Computed values

With r2SCAN meta-GGA, we obtain for a Ga atom (bonded to 5 O; 3.91 Å from the defect) at an O vacancy with one H 2.4 Å away (charge -1; as H on metal; the missing O was bonded to 2 Ga and 1 Zn; the metals nearest to the vacant site are Ga at 1.5 Å, Zn at 1.7 Å, Ga at 2.1 Å, Ga at 2.6 Å and Ga at 2.9 Å) in amorphous Ga-Zn oxide (Ga:Zn = 5:1) (remark: such values missed their lab check; a learned potential made the glass; metals trap two of the electrons) a ⁷¹Ga quadrupole coupling constant (C_Q) of 20.0 MHz and a quadrupolar asymmetry of 0.23.
Calculations on OH2 on Se's site in free-standing monolayer 2H-WSe2 with rev-vdW-DF2 (remark: the same atoms are lower as another defect; a lower bound, as the guest's own compounds aren't counted; not checked against measurements) yield an E_f(q=0) under W-rich conditions with O and H from O₂ and H₂ gas, respectively of -0.69 eV and an E_f(q=0) under Se-rich conditions with O and H from O₂ and H₂ gas, respectively of 0.05 eV.
With r2SCAN meta-GGA, we obtain for an O atom (bonded to 2 In, 1 Ga and 1 Zn; 3.53 Å from the defect) at interstitial H (charge -1; as a hydroxyl; nearest metals Ga at 2.4 Å, Ga at 2.8 Å, Zn at 2.8 Å, In at 2.9 Å and In at 3.1 Å) in amorphous indium gallium zinc oxide with an atomic ratio of In:Ga:Zn = 2:3:1 (remark: such values missed their lab check; a learned potential made the glass; it may ionize in a larger cell; metals trap two of the electrons, and in HSE06 such forms are almost never as stable as charge +1; includes a lasting rearrangement of the glass) a ¹⁷O quadrupolar coupling constant C_Q of 3.51 MHz and a quadrupolar asymmetry of 0.81.
With r2SCAN meta-GGA, we obtain for a free-standing 0.52 nm thick (010) film of PdSi [Pnma] (3 atomic layers, 300 K, current along [001]) (remark: not checked against measurements) a ballistic electrical conductance per unit width with a rigid -0.2 eV shift of the Fermi level of 2.66 G₀/nm, a ballistic electrical conductance per unit width with a rigid -0.1 eV shift of the Fermi level of 3.05 G₀/nm, a ballistic electrical conductance per unit width with a rigid +0.1 eV shift of the Fermi level of 3.92 G₀/nm and a ballistic electrical conductance per unit width with a rigid +0.2 eV shift of the Fermi level of 3.82 G₀/nm.